First-principles data

crystal; symmetry; case; method; WF [eV]
CsPdGa2; #166; (0001) surface; r2SCAN+rVV10; 1.71